First-principles data

## 2H-WSe2, substitutional antimony impurity at the tungsten site
r2SCAN+rVV10 with HSE06 band edges results
remark: this method missed its lab check
(0/−1) level relative to the valence band maximum: 0.55 eV
(0/−1) level's depth below the conduction band minimum: 0.95 eV

## the reaction MoCl5* + Si* → MoCl4* + SiCl* on Si-terminated Mo3Si(110)
optB88-vdW//rev-vdW-DF2 results
remark: the same calculation in rev-vdW-DF2 missed its lab check; a lower path, on which other bonds change too, may exist
transition-state energy relative to the separately adsorbed reactants: 0.66 eV

## gas-phase dissociation dmp⁻ → (CH3)2NCH2CH2CH⁻ + H, parent molecule: 3-dimethylaminopropyl radical
ωB97M-V//ωB97X-D3(BJ) results
remark: not checked against measurements
dissociation energy D_0: 4.00 eV

## Cu_Co in CoSi2(110) (top surface layer, Co/Si-terminated)
rev-vdW-DF2 results
remark: this method missed its lab check on pure metals
substitution energy ΔE_sub (Cu source: solid Cu, Co sink: bulk ferromagnetic Co): 0.61 eV
ΔE_seg (this site minus the equivalent site at 3.8 Å depth): -0.81 eV

## insertion channel of the gas-phase SiCl2 + SiBr4 reaction leading to SiBr3SiBrCl2
r2SCAN-D4//ωB97X-D3(BJ) results
remark: the same calculation in ωB97M-V missed its lab check on activation energies
ΔH‡ (298 K, singlet path, vs. separated reactants): 23.0 kJ/mol

## amorphous ternary oxide containing indium and zinc in a mole ratio of 5 to 1, O atom (bonded to 2 In and 1 Zn at 2.04 to 2.08 Å), defect-free, quenched sample 2
LAK on r2SCAN geometries results
remark: such values missed their lab check; a learned potential made the glass
C_Q (e²qQ/h) of ¹⁷O: 2.51 MHz

## amorphous In-Zn oxide (In:Zn = 1:3), O atom (bonded to 1 In and 3 Zn; 1.77 Å from the defect) at interstitial H (charge -1; as a hydroxyl; nearest metals Zn at 2.2 Å, Zn at 2.3 Å, In at 2.5 Å, In at 2.6 Å and In at 2.6 Å)
r²SCAN results
remark: such values missed their lab check; a learned potential made the glass; it may ionize in a larger cell; metals trap two of the electrons, and in HSE06 such forms are almost never as stable as charge +1; includes a lasting rearrangement of the glass
C_Q (e²qQ/h) of ¹⁷O: -2.58 MHz
asymmetry parameter of the nuclear quadrupole interaction: 0.12

## amorphous mixed oxide of indium, gallium and zinc in the atomic proportions 1:1:2, Ga atom (neighbours O at 1.85, 1.86, 1.87 and 1.90 Å; nearest metal Zn at 3.00 Å; 4.74 Å from the defect) at an O vacancy (charge +1; the missing O was bonded to 1 Ga and 2 Zn; nearest metals Ga at 1.8 Å, Zn at 2.0 Å, Zn at 2.4 Å, Zn at 3.5 Å and Zn at 3.7 Å)
HSE06 on r2SCAN geometries results
remark: a learned potential made the glass; this form is never the stable one in HSE06
site-projected s spin magnetisation (PAW sphere): 0.001 electrons
l = 1 projected spin population in the atom's PAW augmentation sphere: 0.001 electrons
nd↑ − nd↓ in the atom's PAW sphere: 0.001 electrons

## amorphous SiO2 with 4.1 OH per nm², pentakis(dimethylamido)tantalum adsorbed on a full inhibitor layer of bis(dimethylamino)dimethylsilane (bound by SiMe2(NMe2)2 + H* → SiC4H12N* + C2H7N; 2.1 per nm²), 1.45 nm² cell
r2SCAN+rVV10 results
remark: one patch of a glass that a learned potential made; the slab has a lower form
minimum molecule–inhibitor H–H distance: 2.17 Å
z(Ta, precursor) − z(top heavy atom, undisturbed layer): 2.4 Å
total Bader charge of the adsorbed molecule: 0.01 e

## gas-phase formation of RhHF5 and Al(CH3)2F from RhF6 and AlH(CH3)2 via ligand exchange
ωB97X-D3(BJ) results
bond length r(Rh–F) (reactant 1, reacting bond): 1.81 Å
MBO(Rh–F) for the reacting bond in the first reactant: 0.90
q_Hirshfeld(Rh) in the first reactant: 1.05 e
internuclear distance of the reacting Al–H bond in the second reactant: 1.59 Å
MBO(Al–H) for the reacting bond in the second reactant: 0.94
Hirshfeld charge on Al in the second reactant: 0.55 e

## the aqueous cleavage of the Si-H bond of Si(OH)F2-H by HF, 3 further explicit waters, etchant at 1 mol/L, an alternative to the lowest path found, associative path
r2SCAN-D4/SMD//B3LYP-D4 results
remark: this method missed its lab check
Δ‡G at 25 °C (greatest increase from the reactants or any preceding local minimum): 49.6 kJ/mol

## disordered RuO2 layer on Ru(0001), with 3.8 OH per nm² (a model of ruthenium's native oxide) versus amorphous SiO2 with 4.1 OH per nm², initial uptake of MoCl5 after the inhibitor acetic acid (100 Pa; a layer with a one-molecule gap in each cell wherever it stays), precursor at 10 Pa
transition-state theory on r2SCAN+rVV10 (no better than guessing on published processes) results
remark: this method missed its lab check on sticking probabilities; first steps on ideal surfaces, not a film's selectivity; one patch of a glass that a learned potential made; the slab has a lower form; this approach missed its lab check on selectivity; uptake on oxidised Ru is rough
log₁₀ of the uptake-rate ratio of oxidized Ru to SiO2 at 250 °C: 6.4